First-principles data

At the RPBE level, a 2-atom Ir cluster on TiN(111), with a full layer of NH in the places of the next N (lowest form found, unreacted with the surface) (remark: the same calculation in r2SCAN+rVV10 missed its lab check; rests on an intact structure that is metastable against reacting with the surface; an idealized termination) shows a per-atom dissociation energy of the supported cluster into isolated adatoms of 0.62 eV, a single-atom removal energy, referenced to an isolated adatom on the surface of 1.25 eV, an E/atom above the bulk metal of 3.54 eV and an Eb/n relative to isolated gas-phase atoms (positive = bound) of 2.99 eV.
According to r2SCAN+rVV10, Co_3 on F-terminated Si(100)-(2×1), one F per dimer atom (lowest energy found, reactions with the surface allowed) (remark: this method missed its lab check; an atom lies within the surface; it reacts with the surface, and a lower structure may well be missing) has a per-atom dissociation energy of the supported cluster into isolated adatoms of -0.12 eV and an Eb/n relative to isolated gas-phase atoms (positive = bound) of 3.67 eV.